First-principles data

At the DD-PBE0 on HSE06 geometries level, Sb on Y's site in cubic Y2O3 (Ia-3) (charge +1, spin 1/2, on the Y site with 6 O at a mean 2.28 Å, about C3 symmetry, nucleus: Y with 6 O at 2.27 to 2.31 Å, 5.3 Å from the atom with the most spin, mean of 3 alike) (remark: this charge is never the stable one) shows an atomic spin population (Voronoi partitioning) of 0.001 electrons.

According to r²SCAN+rVV10//rev-vdW-DF2, the dissociation of adsorbed Rh(CH2CHCH2)(CO)2 into adsorbed Rh(CH2CHCH2)(CO) and CO on mixed Al/Rh-terminated RhAl(110) precovered with 15.8 aluminum atoms per nm² (slab area 1.01 × 10⁻¹⁴ cm² per cell) (remark: the same calculation in rev-vdW-DF2 missed its lab check on clean surfaces' barriers; the surface itself rearranges; it binds differently on the clean surface) has a ΔETS relative to the clean surface (gas-phase reference for both) of 1.68 eV.

At the RPBE//rev-vdW-DF2 level, the reaction Si2H6* → SiH3SiH2* + H* on Si-terminated PtSi(011) (axes b < a < c) precovered with 4.4 PF3 per nm² (1.58 nm² cell) (remark: the layer rearranges into a lower form than its reference; the layer has a lower arrangement that the search missed; the barrier may be too high, as the path starts above the reactants' lowest state; counts from the reactant's rearranged layer; the top may be too high, as its layer is in a higher form than the reactant's; the search may have missed a lower arrangement of the layer; the reactant is unbound in this method, so this means little) shows a transition-state energy relative to the adsorbed reactant of 2.19 eV.

At the optB88-vdW//rev-vdW-DF2 level, CH3O adsorbed on the Mo(110) surface precovered with 8.0 × 10^14 O atoms/cm² (slab area 1.12 × 10⁻¹⁴ cm² per cell) (remark: the same calculation in rev-vdW-DF2 missed its lab check on clean surfaces) shows a formation energy referenced to gas-phase CH4, H2O and H2 of -0.64 eV and an adsorption energy penalty vs. the clean surface (positive = weaker binding) of 0.00 eV.

According to PBEsol, the step along [-12-10] (that of faces tilted towards (0001)) on the (10-11) surface of Co (P63/mmc) (unreconstructed, terrace ending in a close pair of planes, one layer high, from the vicinal (10-12) surface with terraces 5.5 Å wide, lowest-energy edge termination in PBEsol, whose least coordinated atom is Co with 7 neighbours) (remark: the same calculation in r2SCAN+rVV10 missed its lab check; depends on the convention for the terraces' area, here their perpendicular projection) has a step formation energy E_step per unit cell along the step of 255 meV and a formation energy per unit length of step edge of 104.0 meV/Å.

At the LAK on r²SCAN geometries level, a Ga atom (bonded to 5 O; 3.49 Å from the defect) at interstitial H (charge -1; as H on metal; nearest metals Zn at 1.7 Å, Ga at 1.7 Å, Zn at 2.8 Å, Ga at 3.1 Å and Ga at 3.1 Å) in amorphous Ga-Zn oxide (Ga:Zn = 5:1) (remark: such values missed their lab check; a learned potential made the glass; usually not the lowest form at this charge) shows a quadrupole interaction constant C_Q of the ⁷¹Ga nucleus of -14.6 MHz.

According to ωB97M-V//ωB97X-D3(BJ), the reactant complex of the gas-phase abstraction Cu(P(CH3)3)Cp + H → Cu(P(CH2)(CH3)2)Cp + H2 (spin doublet) (remark: not checked against measurements) has an enthalpy at 298 K with respect to the infinitely separated reactants of -91.7 kJ mol⁻¹.

At the r²SCAN with HSE06 band edges level, interstitial Mn in GaAl3P4 (P-43m) (an ordered alloy) (remark: a lower state may be missing) shows a highest thermodynamically stable charge state of 2 e and a lowest stable charge state of 0.00 e.

According to r2SCAN, a Zn atom (bonded to 4 O; 2.55 Å from the defect) at interstitial H (charge +1; as a hydroxyl; nearest metals Zn at 2.5 Å, Zn at 2.5 Å, Zn at 2.6 Å, Zn at 2.8 Å and Zn at 2.9 Å) in a-GaZnO (Ga:Zn = 1:5) (remark: such values missed their lab check; a learned potential made the glass; includes a lasting rearrangement of the glass) has a zinc-67 quadrupolar coupling C_Q of 26.7 MHz and a quadrupole asymmetry parameter η of 0.22.

According to RPBE on rescaled r²SCAN geometries, migration of the hydrogen interstitial in hexagonal Ta5N6 (P6_3/mcm, hexagonal) (remark: not checked against measurements; the real crystal is probably full of vacancies, unlike this ideal one) has an activation energy for migration along [001] neglecting zero-point energy of 1.52 eV and a diffusion barrier along [001] with r2SCAN zero-point correction of 1.35 eV.

According to rev-vdW-DF2, surface reaction Ir(CF3C(O)CC(CF3)O)(CO)2* = Ir(CO)2* + CF3C(O)CC(CF3)O* at Ir(100) (remark: this method puts whole depositions too far uphill) has a reaction energy with each species adsorbed separately of -0.46 eV.

According to PBEsol on HSE06 geometries, a substitutional aluminum impurity at the silicon site neighboring a substitutional phosphorus impurity at the silicon site in hafnon (hafnium orthosilicate) (charge -1, spin 1/2, about C1 symmetry, nucleus: P with 4 O at 1.60 to 1.69 Å, part of the defect and with the most spin) (remark: this charge is never the stable one; the isotropic part lacks core polarization; in a test radical the isotropic part was over 25% off the all-electron value) has an isotropic ³¹P hyperfine coupling constant of 2744 MHz and an axial hyperfine parameter b of phosphorus-31 (with A∥ = a + 2b) of 112 MHz.

At the r²SCAN on HSE06 geometries level, Au on Si's site next to Bi on Si's site in diamond cubic Si (Fd-3m) (charge +1, spin 3/2, about C3v symmetry, nucleus: Au with 3 Si at 2.41 Å and 1 Bi at 2.75 Å, part of the defect and with the most spin) (remark: transition-metal guests' couplings missed their lab check; the ground state is unsure; the orbital term is left out, and may be large) shows an isotropic hyperfine parameter a for ¹⁹⁷Au of 9.18 MHz and a ¹⁹⁷Au anisotropic hyperfine coupling b (A∥ = a + 2b) of -4.36 MHz.

According to r2SCAN, phosphorus trapped by the hafnium vacancy in cubic hafnium mononitride (Fm-3m, cubic) (P coordinated by 1 N) has a minimum P-N distance of 1.74 Å and a P–vacancy distance (vacancy on the nearest ideal Hf site) of 0.93 Å.

According to r²SCAN+rVV10, a surface N atom (bonded to 5 Ti, and to Hf of the adsorbate; 0.2 Å above the adsorbate-free surface's top heavy atom) beside intact adsorbed Hf(NEtMe)4 on bare TiN(100) (coverage 0.56 per nm²) has a shortest N–Ti bond length of 2.14 Å, a longest N-Ti bond distance of 2.21 Å and a N–Hf bond length to the adsorbate of 2.29 Å.

According to r2SCAN, Si3Ge (P-4m2) doped with selenium to 7.5×10²⁰ cm⁻³ (2.08% of the silicon sites) (ordered alloy, neutral dopant supercell, mm2 site bonded to 2 Si and 2 Ge, cell not relaxed after doping (undoped r2SCAN lattice)) (remark: not checked against measurements; another form is close in energy, and other methods may prefer it) has a mean nearest-neighbour distance of selenium of 2.575 Å, a minimum nearest-neighbor bond length d_min of Se of 2.520 Å, a d_max(Se–NN) of 2.631 Å, an off-site displacement of the selenium atom of 0.02 Å, a ⟨dNN⟩ of the replaced atom in the pure host of 2.379 Å and a ⟨Δa/a⟩ expected on full cell relaxation of 0.142 %.

At the r2SCAN level, an O atom (neighbours Zn at 1.98 Å (which has 5 O), In at 2.07 Å (6 O), In at 2.08 Å (4 O); 2.6 Å from the defect) at an O vacancy with one H 3.4 Å away (charge 0; as H on metal; the missing O was bonded to 3 In and 1 Zn; the metals nearest to the vacant site are Ga at 1.7 Å, In at 1.8 Å, In at 2.3 Å, Zn at 2.9 Å and In at 3.6 Å) in amorphous 2:1:1 indium-gallium-zinc oxide (remark: not checked against measurements; a learned potential made the glass; this form is never the stable one in HSE06) shows a ¹⁷O isotropic hyperfine coupling constant of -49.0 MHz, a ¹⁷O hyperfine coupling Axx (smallest-magnitude principal value) of -36.7 MHz, a ¹⁷O hyperfine principal value (intermediate in magnitude) of -37.4 MHz and a principal ¹⁷O hyperfine coupling constant of largest magnitude of -73.0 MHz.

At the HSE06 on r²SCAN+rVV10 geometries level, tetragonal P42/nmc ZrO2 with Ti substituting 12.5% of the cations (lattice-matched to the polar phase's (001) plane under +2% biaxial strain, own minimum-energy orientation, cation disorder from a single Zr28Ti4O64 SQS) (remark: the same calculation in r2SCAN+rVV10 missed its lab check; the tetragonal cell is distorted, and is tetragonal only on average) shows an energy difference from the polar Pca2_1 film, E − E_film(Pca2_1) of -5.2 meV per formula unit.

According to LDA on PBEsol geometries, a random distribution of F on the Ru sublattice of cubic ruthenium monoaluminide (Pm-3m, cubic) (concentration 12% on the ruthenium sublattice, 6.1 per 100 sites overall) (remark: many defects may have changed form on relaxing; not fully relaxed) has a Fermi-level DOS per atom of 0.72 states/(eV atom).

According to r²SCAN + T-matrix, a substitutional oxygen impurity in germanium (charge state -2, O relaxed off-center, resembling an interstitial–vacancy pair) (remark: not checked against measurements; rough, as its electronic state depends on the k-points; rough, as an atom is too loosely held to be harmonic; sensitive to a small gap between the defect's levels) has a lowest frequency of resonant phonon scattering, identified from phase shifts, sharp or broad of 1.1 THz.

According to optB88-vdW//rev-vdW-DF2, AlCl3 adsorbed on Al/Ir-terminated IrAl(110) precovered with 9.8 F per nm² (1.02 nm² cell) (remark: the same calculation in rev-vdW-DF2 missed its lab check on clean surfaces; the surface itself rearranges; the layer rearranges into a lower form than its reference; an adsorbed state may be short-lived; it may split as it lands; the layer has a lower arrangement that the search missed; the search may have missed a lower arrangement of the layer; may include a further rebuilding of the surface) has an E_ads (negative if bound) of -2.34 eV.

According to ωB97X-D3(BJ), an intermediate in the insertion RhCl3(g) + SiHCl(g) → Rh(SiHCl2)Cl2(g) (total spin 0, having both the existing and the new bonds) has a Σq_Hirshfeld (atoms of reactant 1) of -0.19 e.

At the rev-vdW-DF2 level, the reaction 2 Ru(Me-amd)2(CO)2(g) + 9 SiH2Cl2(g) → Ru2Si3(s) + 6 SiHCl3(g) + 4 CH3NCCH2(g) + 4 HCN(g) + 4 CO(g) + 12 H2(g) (Me-amd: N,N'-dimethylacetamidinate) (remark: this method missed its lab check, putting depositions too far uphill) shows a Gibbs reaction energy at 200 °C, all gases at 1 bar each of -0.37 eV.

At the ωB97M-V//r²SCAN+rVV10 level, the reaction Al(OiPr)2* + F* + iPrOH(g) → Al(OiPr)3* + HF(g) at the added Al atom (originally bonded to 5 F) on α-AlF3(01-12) carrying one AlF3 adspecies (periodic surface cell, 1.92 nm² in area) (remark: not checked against measurements) shows an energy change on ligand uptake of 0.19 eV.

At the ωB97M-V/SMD//B3LYP-D4 level, aqueous-phase Si–H scission of SiF3-H by the NH2O⁻ ion (explicit solvation by 3 further H2O, 1 mol dm⁻³ etchant, by an associative mechanism) (remark: this method missed its lab check) shows an electronic energy ΔE of the prereaction complex referenced to the free reactants of -9.7 kJ mol⁻¹, an electronic energy of adduct IM1 with respect to the separated reactants of -136.6 kJ mol⁻¹, an Eel(TS2, Si–O forming) − Eel(separated reactants) of -116.0 kJ mol⁻¹, an INT2 (adduct) electronic energy relative to infinitely separated reactants of -124.5 kJ mol⁻¹, a ΔE(TS3, H transfer) relative to isolated reactants of -115.9 kJ mol⁻¹ and an Eel(INT3, adduct) − Eel(separated reactants) of -145.6 kJ mol⁻¹.

At the HSE06 on r²SCAN+rVV10 geometries level, monolayer boron phosphide on a polar monolayer of CuInP2Se6 (2×2 on 1×1 cells, the polar layer strained to fit, the polar layer's dipole away from boron phosphide, which lies on its side without the Cu) (remark: not checked against measurements) shows a valence band edge with respect to the vacuum above, at K of the supercell's folded zone of -5.461 eV, a wavefunction weight on layer 1 from the bottom at the valence band edge Ev of 4 %, a wavefunction weight on layer 2 from the bottom at the valence band edge Ev of 96 %, a conduction band edge Ec at the supercell Γ point with respect to the vacuum above the slab of -4.275 eV, a fraction of the CBM state localized on layer 1 from the bottom of 97 % and a fraction of the CBM state localized on layer 2 from the bottom of 3 %.

According to rev-vdW-DF2//r²SCAN+rVV10, WF6 on non-hydrogen-terminated diamond(100)(2×1) with symmetric dimer rows (coverage 0.99 per nm², reacted: split into WF4 (on C) and 2 × F (on C), 2 W-F bonds opened) (remark: the same calculation in r2SCAN+rVV10 missed its lab check; other products may be lower) has a reactive adsorption energy from the gas (negative if exothermic) of -1.73 eV.

According to r2SCAN, an O atom (bonded to 1 In and 3 Zn; 3.53 Å from the defect) at an O vacancy (charge +2; the missing O was bonded to 2 In and 2 Zn; nearest metals In at 2.2 Å, Zn at 2.3 Å, Zn at 2.5 Å, In at 2.7 Å and Zn at 2.9 Å) in a-InZnO (In:Zn = 1:1) (remark: not checked against measurements; a learned potential made the glass; includes a lasting rearrangement of the glass; without the cell's charged background, about 0.2 eV higher per unit of positive charge; with the core hole its sign may differ) has an initial-state ΔBE(O 1s) vs. the O mean in the defect-free film of 0.14 eV and an initial-state ΔBE(O 1s) vs. the same atom without the defect of -0.13 eV.

According to r²SCAN on r²SCAN+rVV10 geometries, the reaction Si-CH3 + CH3OH → Si-OCH3 + CH4 of one molecule with one Si-CH3 bond in hydrogenated a-SiC containing 42 atom % H (Si40C44H60 supercell) (at one 1.89 Å Si–C bond chosen for a low-energy product, with the attacked Si bonded to 4 C and the leaving C bonded to 3 H and 1 Si at 104°, 109° and 122° to the bond) (remark: barely checked against measurements; the glass is a bond-switching model; probably about 0.2 eV too low, to judge by coupled cluster on molecules) has a ΔE‡ (relative to the separated gas molecule and glass) of 2.68 eV and an activation barrier ΔE‡ referenced to the molecule's most stable precursor state at the bond of 2.58 eV.

According to harmonic transition-state theory on r²SCAN+rVV10//rev-vdW-DF2, the step MoO2Br2* + SiI3* → MoO2Br* + SiBrI3* on the Si-terminated (10-11) facet of hexagonal MoSi2 (remark: the same calculation in rev-vdW-DF2 missed its lab check on barriers; the surface itself rearranges; close to its periodic image, so may depend on the cell's size; further bonds break past the saddle) has a log10 of the reverse rate constant in s⁻¹ at 300 °C, per site at unit coverages of 10.3.

At the ωB97X-D3(BJ) level, the transition state of the gas-phase protolysis Rh(hfac)(CO)2 + HCOOH → Rh(HCOO)(CO)2 + Hhfac (singlet path; Hhfac: hexafluoroacetylacetone (enol), hfac: hexafluoroacetylacetonate) shows a length of the Rh-O bond being cleaved of 2.08 Å, a bond order (Mayer) of the Rh–O bond undergoing cleavage of 0.14, a length of the H-O bond being cleaved of 1.29 Å, a bond order (Mayer) of the H–O bond undergoing cleavage of 0.36, a d(Rh–O) of the forming bond of 2.06 Å and a Mayer bond order of the forming Rh-O bond of 0.30.

According to B3LYP-D4/C-PCM, the first transition state in the aqueous oxidation of the Si-Ge bond of SiH(OH)2-GeH3 (a cluster model of SiGe) by H2O2 with F⁻ (3 further explicit waters, etchant at 1 mol/L, its parts already together, multistep oxidation; at this point: Si-F forms) has a Si(central)–Ge(leaving) bond length of 2.384 Å, an absolute value of the imaginary frequency of 84 cm^-1, an incipient Si–F bond length of 2.296 Å and an angle θ between the incipient bond and the bond to the leaving group (LG) of 78 degrees.